First-principles data

Calculations on LaBiAl2O6 in No. 44 with SevenNet-0 (machine-learned potential) yield a lowest optical phonon at the zone centre (negative if imaginary) of -43.63 cm⁻¹.
With r2SCAN meta-GGA, we obtain for Al2NP in No. 31 a lattice constant a of 3.424 Å, a lattice constant b of 6.170 Å, a lattice constant c of 5.534 Å, a density of 2.811 g/cm³, a mean distance to the nearest neighbour of 2.016 Å and a shortest distance from N to its first shell of neighbours of 1.910 Å.